Simulation summary

AgCsBr₂ (P4/nmm)
functional: PET-MAD-S 1.6 (machine-learned potential)
ΔEf: -1.36 eV per atom

Fe4Co3Pd (I41/amd), (110) surface, 4.1 Å film
functional: PBEsol+DMFT
largest local d moment surviving at long times in the paramagnet: 2.747 Bohr magnetons
largest instantaneous d-shell magnetic moment: 2.894 Bohr magnetons

AgNiMg₂ (P4/mmm), (110)-oriented surface, 15.2 Å thick layer
functional: DFT (PBEsol)
workfunction: 4.00 eV

Zr8N3O2 (C2/m), (110) surface, 16.5 Å film
functional: SevenNet-l3i5 (machine-learned potential)
surface energy: 0.62 J/m2